Computed values

Q: What does GGA-PBE give for delafossite CuAlO₂ (R3̄m)?
A: The G_Hill is 79.18 GPa, the E_Hill is 205.4 GPa, the elastic tensor component C11 is 284.7 GPa, the elastic tensor component C12 is 75.04 GPa and the elastic tensor component C13 is 82.14 GPa.

Q: What does GGA-PBEsol give for Ba₃SrO₄ (Pm3̄m)?
A: The G_Hill is 41.30 GPa, the E_Hill is 105.9 GPa, the maximum phonon frequency at Γ (simulation cell) is 218.3 1/cm, the VRH Poisson's ratio is 0.282, the longitudinal sound velocity v_l (polycrystalline) is 4.799 km/s and the polycrystalline transverse sound velocity is 2.646 km/s.

Q: What does PET-MAD-S 1.6 (machine-learned potential) give for Nb₃WAl₂C₂ (P3m1)?
A: The G_Hill is 126.5 GPa, the E_Hill is 309.9 GPa, the elastic tensor component C11 is 335.8 GPa, the elastic tensor component C12 is 102.5 GPa, the elastic tensor component C13 is 116.4 GPa and the elastic tensor component C33 is 345.2 GPa.

Task: estimate the PET-OMAD-S (machine-learned potential) result for SnSi₃O₈ (Immm).
Answer: G_Hill 148.2 GPa, E_Hill 371.8 GPa, maximum phonon frequency at Γ (simulation cell) 906.3 1/cm, VRH Poisson's ratio 0.254, longitudinal sound velocity v_l (polycrystalline) 9.364 km/s and polycrystalline transverse sound velocity 5.376 km/s